Simulation summary

CeNaSe2 (R-3m, No. 166) | r2SCAN+rVV10 | average Bader charge of Na 0.86 e | average Bader charge of Ce 1.80 e | average Bader charge of Se -1.33 e
GdNaP2S6 (P-1, No. 2) | r2SCAN | average Bader charge of Na 0.89 e | average Bader charge of Gd 1.97 e | average Bader charge of P 1.37 e | average Bader charge of S -0.93 e
PdAg2Zn4 (P2/m) | r2SCAN | average Bader charge of Pd -0.47 e | average Bader charge of Ag -0.15 e | average Bader charge of Zn 0.19 e
GeMoO6Ti (P-31c, No. 163) | r2SCAN+U | average Bader charge of Ti 2.40 e | average Bader charge of Ge 2.54 e | average Bader charge of Mo 2.46 e | average Bader charge of O -1.23 e
BaS5Th2 (P21/c, No. 14) | r2SCAN+rVV10 | average Bader charge of Ba 1.48 e | average Bader charge of Th 2.38 e | average Bader charge of S -1.25 e
Br8Cu3Pd (C2/m, No. 12) | r2SCAN+U+rVV10 | average Bader charge of Cu 0.80 e | average Bader charge of Pd 0.49 e | average Bader charge of Br -0.36 e
Mn6ScSn6 (P6/mmm, No. 191) | r2SCAN | average Bader charge of Sc 1.49 e | average Bader charge of Mn 0.25 e | average Bader charge of Sn -0.50 e
BBaF3O (P21/c, No. 14) | r2SCAN | average Bader charge of Ba 1.74 e | average Bader charge of B 2.48 e | average Bader charge of O -1.64 e | average Bader charge of F -0.86 e
Pb4PoS4Sn (R3m, No. 160) | r2SCAN+rVV10 | average Bader charge of Pb 0.99 e | average Bader charge of Sn 0.83 e | average Bader charge of Po -0.61 e | average Bader charge of S -1.05 e
BiHgS4Sb (C2/m, No. 12) | r2SCAN+rVV10 | average Bader charge of Bi 1.35 e | average Bader charge of Hg 0.58 e | average Bader charge of Sb 1.30 e | average Bader charge of S -0.81 e
AgZn2Ga4 (P1) | r2SCAN | average Bader charge of Ag -0.29 e | average Bader charge of Zn 0.02 e | average Bader charge of Ga 0.06 e
NaAgUSe3 (Cmcm) | r2SCAN+rVV10 | average Bader charge of Na 0.88 e | average Bader charge of Ag 0.12 e | average Bader charge of U 1.96 e | average Bader charge of Se -0.99 e
AgAu3Zn8 (Fmmm, No. 69) | r2SCAN | average Bader charge of Ag -0.39 e | average Bader charge of Au -0.84 e | average Bader charge of Zn 0.36 e
ClO8PPr4 (Pmn21, No. 31) | r2SCAN | average Bader charge of Pr 2.22 e | average Bader charge of P 3.86 e | average Bader charge of O -1.49 e | average Bader charge of Cl -0.82 e
Pt3Sr4Zn (Pmm2, No. 25) | r2SCAN | average Bader charge of Sr 1.33 e | average Bader charge of Pt -1.57 e | average Bader charge of Zn -0.60 e
AsP5Y7 (Cmcm, No. 63) | r2SCAN | average Bader charge of Y 1.71 e | average Bader charge of As -2.00 e | average Bader charge of P -1.99 e